DFT results

compound & symmetry & functional & remark & total magnetic moment per atom [μB per atom] \\
\hline
Ni4In2N & No. 141 & r2SCAN & - & 0.00 \\
KGaTe2 & I-42d & r2SCAN+rVV10 & - & 0.00 \\
Ta8W7As4 & No. 139 & r2SCAN & - & 0.00 \\
BaBeH2F2 & No. 62 & r2SCAN & - & 0.00 \\
Mg3InTe4 & No. 166 & r2SCAN & - & 0.00 \\
BeSiAs2 & No. 115 & r2SCAN & - & 0.00 \\
Li5CoN3 & No. 20 & r2SCAN & - & 0.00 \\
Cr8PaTiSn7As7O48 & No. 1 & r2SCAN+U & the magnetic order is undecided & 0.00 \\
BiReO5 & P-1 & r2SCAN+rVV10 & - & 0.00 \\
Ga4Al12SiAs15 & No. 217 & r2SCAN & - & 0.00 \\
BiAlWO6 & No. 14 & r2SCAN & - & 0.00 \\
AgTa2Se4 & No. 26 & r2SCAN & - & 0.00 \\
LuO(OH) (lutetium oxide hydroxide) & No. 31 & r2SCAN & - & 0.00 \\
Ba2Sr2GeTe2 & No. 82 & r2SCAN+rVV10 & - & 0.00 \\
Cu2HgSnTeS3 & No. 8 & HSE06 & - & 0.00 \\
RaGe4O9 & Pna21 & r2SCAN & - & 0.00 \\